Calculated properties

intermetallic Cd$_6$NiPtAu$_4$ [#139] by PET-OMat-S (machine-learned potential) -> Hill shear modulus 19.15 GPa, Young's modulus (Voigt–Reuss–Hill average) 53.98 GPa, maximum zone-centre vibrational frequency of the computational cell 157.0 1/cm, formation energy referenced to the P4/mmm phases of Cd$_3$PtAu$_2$ and Cd$_3$NiAu$_2$ -0.413 meV/atom, Hill-averaged Poisson ratio 0.409, longitudinal wave velocity of the polycrystalline aggregate 3.110 km s⁻¹
titanite-type CaGe$_2$O$_5$ [#15], potassium-for-calcium substitution, 1 in 4 by vdW-DF2 (remark: doubtful: it includes the strain energy of another functional's geometry) -> energy of substitution 5.19 eV
GaAlFe$_2$La$_4$C$_2$ [#139] by r²SCAN+rVV10 -> formation enthalpy -0.22 eV atom⁻¹
CuMgO2 [Cmme], neutral V_O (6-fold site), 32-atom cell, from the pure elements by HSE (remark: doubtful: it includes the strain energy of another functional's geometry) -> formation enthalpy 3.09 eV
filled skutterudite Pt$_4$BaGe$_{12}$, zinc-for-platinum substitution, 1 in 8 by r²SCAN -> DOS within ~0.4 eV of E$_F$ 0.455 states/eV per atom
Zr$_2$Sr$_2$Sb$_2$OF$_2$ [#139] by GGA-PBEsol -> DOS within ~0.2 eV of E$_F$ 0.328 states/eV per atom, Hill shear modulus 30.03 GPa, Young's modulus (Voigt–Reuss–Hill average) 78.65 GPa, C11 135.0 GPa, C12 93.50 GPa, C13 40.95 GPa
ZnSiSb2 [I-42d], Se substituting for Sb, 1 in 32 by r²SCAN -> lattice parameter a 6.053 Å, unit-cell parameter c 11.96 Å, mean distance between the dopant and its 4 nearest neighbours 2.561 Å, change in average atomic volume -0.255 %
intermetallic RhGa$_4$Al [#140] by HSE -> C33 212.2 GPa, C44 16.60 GPa, maximum zone-centre vibrational frequency of the computational cell 427.9 1/cm, Hill-averaged Poisson ratio 0.355, longitudinal wave velocity of the polycrystalline aggregate 4.583 km s⁻¹, aggregate shear-wave velocity V$_S$ 2.174 km s⁻¹
BaY2O4 [Cmcm], Ac substituting for Ba, 1 in 4 by HSE -> computed maximum gap around the Fermi energy 4.048 eV, computed energy gap between occupied and unoccupied states 0.000 eV
hafnium zirconium sulfide HfZr$_2$S$_6$ [#162] by DFT-LDA -> computed E$_g$^dir 1.482 eV
hafnium silicide Hf$_2$Si [#140] by GGA-PBEsol -> DOS within ~0.2 eV of E$_F$ 0.410 states/eV per atom
intermetallic ZrPtPdIn [#216] by PET-OMAD-S (machine-learned potential) -> V/N 17.5 Å³ per atom
platinum palladium germanide Pt$_2$PdGe$_4$ [#166], (10$\bar{1}$1)-oriented surface, 10.2 Å film by GAM (remark: doubtful: it includes the strain energy of another functional's geometry) -> surface energy γ 0.43 J m⁻²
barium magnesium zinc antimonide Ba$_3$Mg$_5$ZnSb$_6$ [#157] by HSE (remark: doubtful: it includes the strain energy of another functional's geometry) -> formation enthalpy -0.87 eV atom⁻¹
In4NAs3 [Amm2], Ge substituting for As (site 1 of 2), 1 in 12 by r²SCAN+rVV10 -> DOS within ~0.4 eV of E$_F$ 0.200 states/eV per atom
SnGeSe$_3$ [#162], antimony-for-tin substitution, 1 in 6 by rev-vdW-DF2 -> energy of substitution 0.28 eV
intermetallic Pd$_5$Au$_2$Cu [#139] by GGA-PBEsol -> formation enthalpy -0.07 eV atom⁻¹
RbCN$_5$O$_2$ [#1], barium-for-rubidium substitution, 1 in 4 by AM05 -> total spin magnetic moment of the cell 0.999 Bohr magnetons, highest spin magnetic moment among all atomic sites 0.197 Bohr magnetons
keatite (SiO$_2$), gallium-for-silicon substitution (site 1 of 2), 1 in 12 by r²SCAN -> total spin magnetic moment of the cell 1 Bohr magnetons, highest spin magnetic moment among all atomic sites 0.147 Bohr magnetons
intermetallic Mn$_2$Co$_5$ [#12] by GGA-PBEsol -> DOS within ~0.4 eV of E$_F$ 1.329 states/eV per atom, spin polarization near the Fermi level -29.65 %, highest spin magnetic moment among all atomic sites 1.643 Bohr magnetons
niobium manganese silicide Nb$_3$Mn$_8$Si [#156] by optPBE-vdW (remark: doubtful) -> DOS within ~0.4 eV of E$_F$ 1.343 states/eV per atom, spin polarization near the Fermi level 4.00 %, highest spin magnetic moment among all atomic sites 1.181 Bohr magnetons
magnesium rhodium silicide MgRh$_2$Si [#225], (110)-oriented surface, 8.4 Å film by r²SCAN -> surface energy γ 1.52 J m⁻²
MgCoCrS4 [Imma], P substituting for S (next to 2 Co, 1 Cr and 1 Mg), 1 in 16 by r²SCAN+rVV10 (remark: doubtful: the run may have ended in a false, metastable or unconverged electronic or spin state) -> total spin magnetic moment of the cell 13 Bohr magnetons, highest spin magnetic moment among all atomic sites 2.917 Bohr magnetons
CaLa2Pd [Pnma], (100) surface, 11.1 Å film by r²SCAN -> surface energy γ 0.87 J m⁻²